Simulation summary

monoclinic Cd2HgSSe2TeZn (Pm) by HSE06 -> max. Γ phonon freq. (computed cell) 260.4 1/cm, energy relative to the composition-weighted average of Cd2HgZnSe3S and Cd2HgZnTe3S in their Pmm2 forms 8.657 meV/atom
orthorhombic Cu2HgS2Se2Sn (Fmm2) by PBEsol -> G_VRH 22.48 GPa, Young's modulus (Voigt–Reuss–Hill average) 60.75 GPa, Poisson's ratio (Voigt–Reuss–Hill average) 0.351, longitudinal acoustic velocity (polycrystalline average) 3.981 km s⁻¹, transverse wave speed cT in a polycrystalline solid 1.906 km s⁻¹, elastic Debye temperature θD 226.3 K
Pt3TeO2Se3 (Cm) by r2SCAN+rVV10 -> cell volume per atom 19 Å³ per atom
tetragonal O6PbSnTi2 (I4mm) by HSE06 -> calculated bandgap energy 2.4 eV
orthorhombic NO2ScTi (I2_12_12_1) by HLE17 -> hole conductivity effective mass (directional harmonic mean) 0.974 m_0
trigonal MoNbSSe3 (P3m1) by rVV10 (remark: without LO-TO splitting) -> highest optical phonon frequency at Γ 392 1/cm
cubic CaO3SSr3 (Pm-3m) by rSCAN -> hole conductivity effective mass (directional harmonic mean) 0.797 m_0
tetragonal InN3Sc2 (I4/mmm), +1.5% biaxial strain in the (001) plane by r2SCAN -> lattice strain perpendicular to the (001) planes -1.082 %